Computed values

When an O-on-C substitution in Ti2AlC MAX phase (sublattice concentration 1/8) is calculated with PBEsol, the substitution energy is -3.66 eV.

We ran vdW-DF-cx on an As-on-Te substitution (site 7 of 7) in MgHg6Te7 (Cm, monoclinic) (sublattice concentration 1/21) (remark: doubtful: it includes the strain energy of another functional's geometry) and found that its substitution energy is 0.86 eV.

We ran PET-MAD-S 1.6 (machine-learned potential) on an I-on-Te substitution (site 3 of 4) in TiMo3Te8 (Pmm2, orthorhombic) (sublattice concentration 1/16) (remark: doubtful: it includes the strain energy of another functional's geometry) and found that its substitution energy is -0.21 eV.

We ran PET-MAD-S 1.6 (machine-learned potential) on an In-on-Hg substitution (2-fold site) in Hg2OCl (P-1, triclinic) (sublattice concentration 1/16) and found that its substitution energy is -1.99 eV.

We ran PET-OMat-S (machine-learned potential) on Ca substituting for V in A15 V3Pd (Pm-3n) (1 in 24) and found that its substitution energy is 2.45 eV.

When a Cr-on-Zr substitution in cubic BZO (sublattice concentration 1/8) is calculated with LDA (remark: doubtful: it includes the strain energy of another functional's geometry), the substitution energy is 5.61 eV.

We ran PBEsol on a Mo-on-Nb substitution (site 1 of 2) in Ti5Nb3N8 (P-1, triclinic) (sublattice concentration 1/6) and found that its substitution energy is 1.71 eV.

We ran r2SCAN on a Br-on-O substitution (next to 2 Ga and 1 Ta) in wolframite-type gallium tantalate (sublattice concentration 1/16) (remark: doubtful: a missing or small moment may come from starting with too little spin, or none) and found that its substitution energy is 6.63 eV.